Calculated properties

Task: estimate the GGA-PBEsol result for S-for-Si substitution at the Σ5 (210)[001] STGB of fluorite NiSi2 (one solute atom per 1.30 nm²) (remark: not checked against measurements).
Answer: lowest segregation energy, referenced to a substitutional site in bulk NiSi2 (negative values favour segregation) -0.85 eV